crystal	space group	method	result
orthorhombic MnIrO4	Pnc2, #30	hybrid DFT (HSE06)	calculated smallest direct gap 0.57 eV
sillenite Bi12ZnO20	-	DFT (r2SCAN)	magnetic moment 0.05 μ_B/atom
orthorhombic MgCuAl	Amm2, #38	DFT (r2SCAN)	calculated band gap E_g 0.00 eV
Al2GeS4	Cccm	DFT (r2SCAN)	formation energy -0.85 eV atom⁻¹
triclinic Mg2In2Bi	P-1, #2	r2SCAN+rVV10	rigidity modulus 8.5 GPa; elastic modulus 24.1 GPa; Poisson's ratio σ 0.41; mass density 6.50 g/cm³; bulk modulus 44.2 GPa; A_U 4.8
triclinic Cs2In2(Te4O10)(TeO3)2	P-1, #2	DFT (r2SCAN)	44 component of the elastic stiffness tensor in Voigt notation 16.5 GPa; 55 component of the elastic stiffness tensor in Voigt notation 29.9 GPa; 66 component of the elastic stiffness tensor in Voigt notation 13.9 GPa; 14 component of the elastic stiffness tensor in Voigt notation -2.2 GPa; 15 component of the elastic stiffness tensor in Voigt notation 0.5 GPa; 16 component of the elastic stiffness tensor in Voigt notation 2.8 GPa
tetragonal YTi2Ge2	I4/mmm, #139	DFT (r2SCAN)	formation energy -0.78 eV atom⁻¹
tetragonal Cs2NpI2Br4	I4/mmm, #139	r2SCAN+U	n(Cs 5p) per atom summed over filled states 6.0; cesium 5p band centre (filled states only, valence band top at zero) -7.09 eV; n(Np 6d) per atom summed over filled states 2.3; n(Np 5f) per atom summed over filled states 3.9; neptunium 5f band centre (filled states only, valence band top at zero) -1.08 eV; n(I 5p) per atom summed over filled states 5.4